Calculated properties

Q: What does binary-encounter-Bethe (BEB) theory on G0W0 levels//ωB97X-D3(BJ) give for gaseous GaH3(SMe2) (name: (dimethyl sulfide)trihydridogallium) (remark: not checked against measurements)?
A: The electron energy at the peak of the ionization cross section is 69 eV.

Task: estimate the binary-encounter-Bethe (BEB) theory on Hartree-Fock orbitals with an ωB97M-V threshold result for gaseous SiF3(iPr-amd) (name: (N,N'-diisopropylacetamidinato)trifluorosilane) (remark: not checked against measurements).
Answer: electron energy at the peak of the ionization cross section 87 eV

Q: What does binary-encounter-Bethe (BEB) theory on G0W0 levels//ωB97X-D3(BJ) give for gaseous GaF(NH2) (name: amidofluorogallium) (remark: not checked against measurements)?
A: The electron energy at the peak of the ionization cross section is 90 eV.

Q: What does binary-encounter-Bethe (BEB) theory on G0W0 levels//ωB97X-D3(BJ) give for gaseous BMe2(OCH2CF3) (name: dimethyl(2,2,2-trifluoroethoxy)borane) (remark: not checked against measurements)?
A: The electron energy at the peak of the ionization cross section is 91 eV.